Calculated properties

Task: estimate the optB88-vdW result for Cr3Pt12Al (space group P4/mmm, #123).
Answer: density of states within about 0.4 eV of the Fermi level 0.973 states/eV per atom, spin polarisation near the Fermi level 51.03 % and largest spin moment on one atom 2.631 μB

Q: What does vdW-DF-C09 give for C2H3P (space group Cmc2_1, #36)?
A: The lowest optical phonon at the zone centre (negative if imaginary) is 85.64 cm⁻¹.

Q: What does N12-SX give for AuSnBi (space group I4mm, #107) (lattice fixed to that of AgSnBi) (remark: doubtful)?
A: The density of states within about 0.2 eV of the Fermi level is 0.341 states/eV per atom and the mean Fermi velocity is 10.54 10⁵ m/s.

Task: estimate the r2SCAN result for CaBi2ZrO6 (space group R3, #146).
Answer: theoretical smallest direct gap 3.675 eV

Q: What does rVV10 give for C6H4F8N2O6 (space group P-1, #2) (remark: doubtful)?
A: The mean electron effective mass is 7.55 m_e.

Q: What does mTASK give for Zr6InSi (space group P-6m2) (remark: doubtful: the run may have ended in a false, metastable or unconverged electronic or spin state)?
A: The density of states within about 0.2 eV of the Fermi level is 0.503 states/eV per atom.

Q: What does SevenNet-l3i5 (machine-learned potential) give for Mg3PbH2 (space group Cmcm) (remark: doubtful: it relaxed to a cell whose proportions differ from the given one's by over 8%)?
A: The shear modulus (Hill average) is 13.86 GPa, the Young's modulus (Hill average) is 36.35 GPa, the Poisson's ratio (Hill average) is 0.312, the longitudinal speed of sound in a polycrystal is 3.287 km/s, the transverse speed of sound in a polycrystal is 1.720 km/s and the elastic Debye temperature is 224.2 K.

Q: What does r2SCAN give for ordered Hg0.5Cd0.5Se0.5Te0.5 (space group P-4m2, #115)?
A: The formation energy is -0.42 eV/atom.

Task: estimate the HSE06 result for KErO2 (space group R-3m).
Answer: largest spin moment on one atom 2.955 μB

Task: estimate the optB88-vdW result for NbZr2Te3SSe2 (space group Cm, #8).
Answer: volume 27.0 Å³/atom

Q: What does PET-OMat-S (machine-learned potential) give for Cr4Mo3 (space group C2/m) (+2.25% biaxial strain in the (001) plane)?
A: The volume is 13.9 Å³/atom.

Task: estimate the HSE06+D3(BJ) result for C20H10N4O2 (space group P-1, #2).
Answer: theoretical band gap 1.85 eV

Q: What does r2SCAN give for FrKAlAgCl6 (space group F-43m, #216)?
A: The onset of strong absorption (10 per μm) is 5.455 eV, the reflectance at 589 nm is 8.885 %, the refractive index at 589 nm is 1.849, the extinction coefficient at 589 nm is 0.000, the refractive index at 193 nm is 2.148 and the extinction coefficient at 193 nm is 0.479.

Q: What does LDA give for Mn2FePtNi2 (space group P4mm, #99) (remark: doubtful: it includes the strain energy of another functional's geometry)?
A: The formation energy is 0.11 eV/atom.

Task: estimate the PBEsol+DMFT result for MnRhCoAl (space group P-43m, #215).
Answer: largest lasting moment of a d shell in the paramagnet 3.686 μB and largest instantaneous moment of a d shell 3.830 μB

Task: estimate the HSE06 result for Al5Sb3Se3 (space group Pmm2, #25) (+2.4% strain along the [010] axis, no transverse cell relaxation).
Answer: theoretical smallest direct gap 1.458 eV, hole mass (harmonic mean over directions) 0.280 m_e, energy relative to the unstrained cell 4.003 meV/atom and uniaxial stress, positive in tension 1.891 GPa